[SOGGA] CdGa2Se2Te2 (P1, triclinic), neutral missing Ga atom (v_Ga) (site 2 of 2), 35-atom supercell, elemental reference states (remark: doubtful: it includes the strain energy of another functional's geometry): ΔE_f = 2.95 eV
[r2SCAN] Zr2Ti2NbN5 (zirconium titanium niobium nitride) (R3m, rhombohedral), neutral Zr antisite on the Nb site (Zr_Nb), 40-atom supercell, elemental reference states (remark: doubtful: the cells may differ in a second way, such as a distortion that only some of them made, so their differences needn't come from the stated change): ΔE_f = -1.63 eV
[r2SCAN] CoNi2CuAl4 intermetallic (P4mm, tetragonal), neutral Co antisite on the Ni site (Co_Ni) (site 1 of 2), 32-atom supercell, elemental reference states: ΔE_f = 0.27 eV
[r2SCAN] PtAg5 intermetallic (P4/mmm, tetragonal), neutral missing Ag atom (v_Ag) (site 3 of 3), supercell of 24 atoms, under platinum-rich conditions: ΔE_f = 1.07 eV
[HSE06] Mg2Cd3ZnTe6 (Cm), neutral Mg vacancy (site 2 of 2), 36-atom cell, from the pure elements (remark: doubtful: it includes the strain energy of another functional's geometry): ΔE_f = 4.62 eV
[LDA] Ti2MoC2Si (P3m1, trigonal), neutral Mo antisite on the Ti site (Mo_Ti) (site 3 of 4), 48-atom supercell, elemental reference states (remark: doubtful: it includes the strain energy of another functional's geometry): ΔE_f = 1.70 eV
[HSE06] Na2LaTlI6 (sodium lanthanum thallium iodide) (R3, rhombohedral), neutral La antisite on the Na site (La_Na) (site 2 of 2), 30-atom supercell, elemental reference states (remark: doubtful: it includes the strain energy of another functional's geometry): ΔE_f = 0.99 eV
[r2SCAN] Nb14VPt (P4/mmm), neutral Nb vacancy (site 4 of 5), 32-atom cell, from the pure elements: ΔE_f = 3.21 eV
[r2SCAN] Sr4Ga3Ge (strontium gallium germanide) (Pmm2, orthorhombic), neutral missing Ga atom (v_Ga) (site 2 of 3), 32-atom supercell, elemental reference states: ΔE_f = 1.42 eV
[PBEsol] MgCdZn2O4 (magnesium cadmium zinc oxide) (R3m, rhombohedral), neutral Cd antisite on the Mg site (Cd_Mg), 32-atom supercell, elemental reference states: ΔE_f = 3.51 eV
[PBEsol] Ta3NbTi2C6 (P3m1), neutral Ti vacancy (site 1 of 2), 48-atom cell, from the pure elements: ΔE_f = 6.95 eV
[mBEEF] Ru5Pt intermetallic (P-62m, hexagonal), neutral Ru antisite on the Pt site (Ru_Pt), supercell of 36 atoms, under ruthenium-rich conditions (remark: doubtful: it includes the strain energy of another functional's geometry): ΔE_f = -0.07 eV
[rev-vdW-DF2] TaMo4S10 (tantalum molybdenum sulfide) (Cm, monoclinic), neutral missing S atom (v_S) (site 7 of 10), 30-atom supercell, elemental reference states (remark: doubtful: it includes the strain energy of another functional's geometry): ΔE_f = 3.34 eV
[r2SCAN+SOC] Ta3Ni2 intermetallic (I4/mmm, tetragonal), neutral Ta antisite on the Ni site (Ta_Ni), supercell of 25 atoms, under tantalum-rich conditions: ΔE_f = 1.25 eV
[PBEsol] MgZnGa2Al2O8 (Imm2, orthorhombic), neutral missing O atom (v_O) (next to 2 Al, 1 Ga and 1 Mg), 28-atom supercell, elemental reference states: ΔE_f = 6.12 eV
[PBEsol] Ga2Al3BAs6 (Cm, monoclinic), neutral Al interstitial (Al_i), 72-atom supercell, elemental reference states: ΔE_f = 1.38 eV
[HSE06] TaNb5AsP5 (P1, triclinic), neutral missing P atom (v_P) (site 2 of 5), 48-atom supercell, elemental reference states: ΔE_f = 4.59 eV
[HSE06] Ti4CoCu3 intermetallic (I4mm, tetragonal), neutral missing Ti atom (v_Ti) (site 1 of 3), 32-atom supercell, elemental reference states (remark: doubtful: it includes the strain energy of another functional's geometry): ΔE_f = 3.76 eV
[MACE-MPA-0 (machine-learned potential)] InBiSe2 (indium bismuth selenide) (R3m, rhombohedral), neutral Bi interstitial (Bi_i), 28-atom supercell, elemental reference states: ΔE_f = 0.80 eV
[rMS-RPBEl] Mg4Au3Ga intermetallic (P4/mmm, tetragonal), neutral missing Mg atom (v_Mg) (8-fold site), 32-atom supercell, elemental reference states (remark: doubtful: it includes the strain energy of another functional's geometry): ΔE_f = 1.76 eV
[PBEsol] Ta2Pd9Au (P4/mmm), neutral Pd-on-Ta antisite, 24-atom cell, from the pure elements: ΔE_f = 2.21 eV
[PET-OMat-S (machine-learned potential)] TiAl3 intermetallic (R-3m, rhombohedral), neutral missing Ti atom (v_Ti), supercell of 36 atoms, under titanium-rich conditions: ΔE_f = 2.15 eV
[PET-OMat-S (machine-learned potential)] USiSe (I4/mmm, tetragonal), neutral missing Si atom (v_Si), 30-atom supercell, elemental reference states: ΔE_f = 1.58 eV
[r2SCAN] Cd3Hg3S4Te2 (P3m1, trigonal), neutral missing S atom (v_S) (site 1 of 4), 48-atom supercell, elemental reference states: ΔE_f = 3.30 eV
[SevenNet-0 (machine-learned potential)] Li2In2SiS6 (Cc, monoclinic), neutral In antisite on the Li site (In_Li) (site 2 of 2), 44-atom supercell, elemental reference states: ΔE_f = 1.60 eV
[HSE06] SnGe3 (tin germanide) (R3m, rhombohedral), neutral missing Sn atom (v_Sn) (site 2 of 2), supercell of 32 atoms, under germanium-rich conditions (remark: doubtful: it includes the strain energy of another functional's geometry): ΔE_f = 2.98 eV
[r2SCAN+rVV10] Sc2CoAl3 intermetallic (P63/mmc, hexagonal), neutral Co antisite on the Sc site (Co_Sc), 36-atom supercell, elemental reference states (remark: doubtful: it includes the strain energy of another functional's geometry): ΔE_f = 1.68 eV
[r2SCAN] HfTiNi2Cu2Ga2 (P-4m2, tetragonal), neutral missing Ti atom (v_Ti), 32-atom supercell, elemental reference states: ΔE_f = 0.33 eV
[MACE-MPA-0 (machine-learned potential)] Cd6S5Se (C2, monoclinic), neutral missing S atom (v_S) (site 2 of 3), 36-atom supercell, elemental reference states: ΔE_f = 2.55 eV
[PBEsol] La2Cu4Ga3Sn intermetallic (P-4m2, tetragonal), neutral Cu antisite on the Ga site (Cu_Ga) (5-fold site), 30-atom supercell, elemental reference states: ΔE_f = 1.30 eV
[r2SCAN] vacancy-ordered double perovskite Rb2HfCl6 (Fm-3m, cubic), neutral H in an interstitial position (H_i), 36-atom supercell, elemental reference states (remark: doubtful: it includes the strain energy of another functional's geometry): ΔE_f = 3.00 eV
[PBEsol] In3Au3PdSn2 intermetallic (P3m1, trigonal), neutral missing In atom (v_In) (6-fold site), 36-atom supercell, elemental reference states (remark: doubtful): ΔE_f = 1.17 eV